r2SCAN+rVV10 predicts that the (102) surface of Al2GeS (space group I-42d) has a surface energy σ of 0.94 J m-2.